DFT results

Calculations on Mo4As3 in C2/m (compare: mixture) with BEEF-vdW against the same mixture relaxed again yield a BEEF-vdW energy relative to the mixture of competing phases of 144 meV/atom.

With BEEF-vdW against the same mixture relaxed again, we obtain for LaTa5N4 in C2/m (compare: mixture) a BEEF-vdW energy relative to the mixture of competing phases of 57 meV/atom.